Calculated properties

Crystal & System & Method & Remark & Result \\
\hline
rutile stannic oxide & Ga(Sn)–H(i) complex, charge +1, spin 1/2, about C1 symmetry, nucleus: O with 2 Sn at 2.18 Å, 1 Ga at 2.25 Å and 1 H at 2.45 Å, with the most spin & hybrid DFT (HSE06) & - & net p spin on the atom (in its PAW sphere) 0.722 electrons \\
AlN (aluminum nitride) & B(Al)–v(N) complex, overall spin moment 0 μB when the defect charge is +1, 1 μB when it is 0 & DD-r²SCAN & - & transition level above valence band (+1/0) 5.12 eV; transition level below conduction band (+1/0) 1.53 eV \\
amorphous phase of In-Ga-Zn-O with 4:1:1 cation stoichiometry & O atom (bonded to 3 In and 1 Zn; 3.44 Å from the defect) at interstitial H (charge -1; as a hydroxyl; nearest metals In at 2.6 Å, In at 2.7 Å, In at 2.7 Å, In at 3.0 Å and In at 3.1 Å) & LAK on r²SCAN geometries & such values missed their lab check; a learned potential made the glass; it may ionize in a larger cell; metals trap two of the electrons, and in HSE06 such forms are almost never as stable as charge +1; the sign means little, as η is near 1 & quadrupole coupling C_Q of ¹⁷O -1.65 MHz \\
amorphous Ga-Zn oxide (Ga:Zn = 1:2) & Zn atom (bonded to 4 O; 3.88 Å from the defect) at an O vacancy (charge +2; the missing O was bonded to 1 Ga and 2 Zn; nearest metals Zn at 1.7 Å, Ga at 2.6 Å, Zn at 3.1 Å, Zn at 3.2 Å and Ga at 3.3 Å) & DFT (r2SCAN) & such values missed their lab check; a learned potential made the glass & quadrupole coupling C_Q of ⁶⁷Zn 18.4 MHz; field-gradient asymmetry η 0.87 \\